{"formula": "diamond cubic Si", "sg": "Fd-3m", "case": "Se on Si's site, charge +1, spin 1/2, about Td symmetry, nucleus: Si with 3 Si at 2.34 Å and 1 Se at 2.53 Å, with the most spin, mean of 4 alike", "xc": "r2SCAN on HSE06 geometries", "spin-up minus spin-down electron count in the atom's Voronoi cell [electrons]": 0.117}